Task: estimate the HISS result for the iron aluminum silicide Fe4Al3Si (space group P4/mmm).
Answer: electronic DOS in a window of about ±0.2 eV centered on the Fermi energy 0.132 states/eV per atom, spin polarisation of the electronic states near the Fermi level 4.62 %, elastic tensor component C11 289.3 GPa, elastic tensor component C12 69.08 GPa, elastic tensor component C13 -32.50 GPa and elastic tensor component C33 -35.95 GPa

Q: What does HSE12s+SOC give for the tantalum oxide Ta6O (space group C2/m) (biaxially strained by -1.2% in the (001) plane)?
A: The cell volume per atom is 16 Å³/atom.

Task: estimate the mTASK result for HgLiAgSiTe4 (space group I-4) (remark: doubtful).
Answer: average electron effective mass 0.20 m_e

Task: estimate the rVV10 result for SnSb2S2Te2 (space group R3m).
Answer: Hill shear modulus 20.36 GPa, Hill-averaged Young's modulus 51.85 GPa, elastic tensor component C11 80.18 GPa, elastic tensor component C12 25.97 GPa, elastic tensor component C13 26.04 GPa and elastic tensor component C33 42.53 GPa